La3Pt2Zn4 (space group #12), neutral O interstitial defect, 27-atom cell, from the pure elements | DFT (r2SCAN) | formation enthalpy: -4.31 eV
Ta3TiV2C6 (space group #156), neutral Ta vacancy defect (site 3 of 3), 48-atom cell, from the pure elements | MS0 (remark: doubtful: it includes the strain energy of another functional's geometry) | formation enthalpy: 3.82 eV